{"formula": "BaCaPb", "sg": "Pnma", "case": "ε_biax = -1% in the (100) plane", "xc": "SevenNet-l3i5+D3(BJ) (machine-learned potential)", "V/N [Å³/atom]": 38}
{"formula": "Mn2Pd3Au3", "sg": "Pmmm", "xc": "SOGGA11", "V/N [Å³/atom]": 16}
{"formula": "C4H12F4O2Se2Sn2", "sg": "P-1", "xc": "HSE06+D3", "V/N [Å³/atom]": 12}
{"formula": "cadmium selenate", "sg": "Pmn21", "xc": "DFT (PBEsol)", "V/N [Å³/atom]": 14}